First-principles data

third transition state in the aqueous cleavage of the Si-O bond of Si(OSiH3)(OH)2-OSiH3 (a cluster model of SiO2) by water (helped by HF), 3 further explicit waters, etchant at 1 mol/L, associative path; at this point: Si-O breaks by ωB97M-V/SMD//B3LYP-D4 => Wiberg index of the scissile Si–O bond to the leaving group 0.20, intrinsic atomic orbital partial charge on the central silicon atom 1.91 e, partial charge on the leaving oxygen from intrinsic atomic orbital analysis -0.87 e
the first transition state in the aqueous cleavage of the Si-O bond of Si(OH)F2-OSiH3 (a cluster model of SiO2) by acetic acid, 3 further explicit waters, etchant at 1 mol/L, associative path; at this point: Si-O forms by ωB97M-V/SMD//B3LYP-D4 => Wiberg index of the scissile Si–O bond to the leaving group 0.73, intrinsic atomic orbital partial charge on the central silicon atom 2.00 e, partial charge on the leaving oxygen from intrinsic atomic orbital analysis -1.02 e, forming-bond Si–O Wiberg index 0.25
the second intermediate in the aqueous cleavage of the Si-O bond of Si(OSiH3)2(NH2)-OSiH3 (a cluster model of silicon oxynitride) by HF, 3 further explicit waters, etchant at 1 mol/L, associative path; at this point: adduct by ωB97M-V/SMD//B3LYP-D4 => Wiberg index of the scissile Si–O bond to the leaving group 0.56, intrinsic atomic orbital partial charge on the central silicon atom 1.84 e, partial charge on the leaving oxygen from intrinsic atomic orbital analysis -0.99 e, Wiberg bond order (WBO) of the new silicon–fluorine bond 0.51
first intermediate in the aqueous cleavage of the Si-O bond of Si(OH)F2-OH by HF with H3O⁺, 3 further explicit waters, etchant at 1 mol/L, its parts already together, associative path; at this point: adduct by ωB97M-V/SMD//B3LYP-D4 => Wiberg index of the scissile Si–O bond to the leaving group 0.64, intrinsic atomic orbital partial charge on the central silicon atom 2.02 e, partial charge on the leaving oxygen from intrinsic atomic orbital analysis -0.84 e
third transition state in the aqueous cleavage of the Si-O bond of Si(OSiH3)2Cl-OSiH3 (a cluster model of SiO2) by HF with H3O⁺, 3 further explicit waters, etchant at 1 mol/L, its parts already together, associative path; at this point: Si-O breaks by ωB97M-V/SMD//B3LYP-D4 => Wiberg index of the scissile Si–O bond to the leaving group 0.21, intrinsic atomic orbital partial charge on the central silicon atom 1.80 e, partial charge on the leaving oxygen from intrinsic atomic orbital analysis -0.85 e
intermediate in the aqueous cleavage of the Si-O bond of Si(OH)3-OSi(OH)3 (a cluster model of SiO2) by water (helped by F⁻), 3 further explicit waters, etchant at 1 mol/L, associative path; at this point: adduct by ωB97M-V/SMD//B3LYP-D4 => Wiberg index of the scissile Si–O bond to the leaving group 0.64, intrinsic atomic orbital partial charge on the central silicon atom 1.86 e, partial charge on the leaving oxygen from intrinsic atomic orbital analysis -1.03 e
intermediate in the aqueous cleavage of the Si-O bond of Si(OSi(OH)3)2F-OSi(OH)3 (a cluster model of SiO2) by H3PO4, 3 further explicit waters, etchant at 1 mol/L, associative path; at this point: adduct by ωB97M-V/SMD//B3LYP-D4 => Wiberg index of the scissile Si–O bond to the leaving group 0.69, intrinsic atomic orbital partial charge on the central silicon atom 1.95 e, partial charge on the leaving oxygen from intrinsic atomic orbital analysis -1.02 e
transition state 1 of the Si(OH)<sub>2</sub>F-OSiH<sub>3</sub> + OH⁻ reaction in water (Si–O scission, cluster model of SiO<sub>2</sub>), 2 further explicit waters, etchant at 1 mol/L, associative path; at this point: Si-O forms by ωB97M-V/SMD//B3LYP-D4 => Wiberg index of the scissile Si–O bond to the leaving group 0.70, intrinsic atomic orbital partial charge on the central silicon atom 1.95 e, partial charge on the leaving oxygen from intrinsic atomic orbital analysis -1.02 e, forming-bond Si–O Wiberg index 0.18
third transition state in the aqueous cleavage of the Si-O bond of Si(OH)2F-OSiH3 (a cluster model of SiO2) by water (helped by H2SO4), 3 further explicit waters, etchant at 1 mol/L, its parts already together, associative path; at this point: H transfer by ωB97M-V/SMD//B3LYP-D4 => Wiberg index of the scissile Si–O bond to the leaving group 0.45, intrinsic atomic orbital partial charge on the central silicon atom 1.92 e, partial charge on the leaving oxygen from intrinsic atomic orbital analysis -0.92 e
first transition state in the aqueous cleavage of the Si-O bond of Si(OSiH3)2F-OSiH3 (a cluster model of SiO2) by acid hydrolysis with H3O⁺, 3 further explicit waters, etchant at 1 mol/L, associative path; at this point: Si-O forms by ωB97M-V/SMD//B3LYP-D4 => Wiberg index of the scissile Si–O bond to the leaving group 0.74, intrinsic atomic orbital partial charge on the central silicon atom 1.94 e, partial charge on the leaving oxygen from intrinsic atomic orbital analysis -1.01 e, forming-bond Si–O Wiberg index 0.21
first transition state in the aqueous cleavage of the Si-O bond of Si(OH)3-OSi(OH)3 (a cluster model of SiO2) by acetic acid, 3 further explicit waters, etchant at 1 mol/L, associative path; at this point: Si-O forms by ωB97M-V/SMD//B3LYP-D4 => Wiberg index of the scissile Si–O bond to the leaving group 0.66, intrinsic atomic orbital partial charge on the central silicon atom 1.88 e, partial charge on the leaving oxygen from intrinsic atomic orbital analysis -1.02 e, forming-bond Si–O Wiberg index 0.30
second intermediate in the aqueous cleavage of the Si-O bond of Si(OH)3-OTi(OH)3 (a cluster model of a silicate of Ti) by acid hydrolysis with H3O⁺, 3 further explicit waters, etchant at 1 mol/L, associative path; at this point: adduct by ωB97M-V/SMD//B3LYP-D4 => Wiberg index of the scissile Si–O bond to the leaving group 0.44, intrinsic atomic orbital partial charge on the central silicon atom 1.88 e, partial charge on the leaving oxygen from intrinsic atomic orbital analysis -0.68 e
the second transition state in the aqueous cleavage of the Si-O bond of Si(NH2)2(OH)-OSiH3 (a cluster model of silicon oxynitride) by acid hydrolysis with H3O⁺, 3 further explicit waters, etchant at 1 mol/L, associative path; at this point: H transfer by ωB97M-V/SMD//B3LYP-D4 => Wiberg index of the scissile Si–O bond to the leaving group 0.67, intrinsic atomic orbital partial charge on the central silicon atom 1.82 e, partial charge on the leaving oxygen from intrinsic atomic orbital analysis -1.02 e
second intermediate in the aqueous cleavage of the Si-O bond of Si(OH)2-O in the ring Si(OH)2O(Si(OH)2O)2 (a cluster model of strained SiO2) by HF with H3O⁺, 3 further explicit waters, etchant at 1 mol/L, its parts already together, associative path; at this point: adduct by ωB97M-V/SMD//B3LYP-D4 => Wiberg index of the scissile Si–O bond to the leaving group 0.30, intrinsic atomic orbital partial charge on the central silicon atom 1.96 e, partial charge on the leaving oxygen from intrinsic atomic orbital analysis -0.86 e, Wiberg bond order (WBO) of the new silicon–fluorine bond 0.55
first intermediate in the aqueous cleavage of the Si-O bond of Si(OH)2F-OSiH3 (a cluster model of SiO2) by HF with acetic acid, 3 further explicit waters, etchant at 1 mol/L, its parts already together, associative path; at this point: adduct by ωB97M-V/SMD//B3LYP-D4 => Wiberg index of the scissile Si–O bond to the leaving group 0.69, intrinsic atomic orbital partial charge on the central silicon atom 1.96 e, partial charge on the leaving oxygen from intrinsic atomic orbital analysis -1.02 e
the second transition state in the aqueous cleavage of the Si-O bond of Si(OH)2-O in the ring Si(OH)2O(SiH2O)3 (a cluster model of SiO2) by F⁻, 3 further explicit waters, etchant at 1 mol/L, associative path; at this point: Si-O breaks by ωB97M-V/SMD//B3LYP-D4 => Wiberg index of the scissile Si–O bond to the leaving group 0.21, intrinsic atomic orbital partial charge on the central silicon atom 1.94 e, partial charge on the leaving oxygen from intrinsic atomic orbital analysis -1.03 e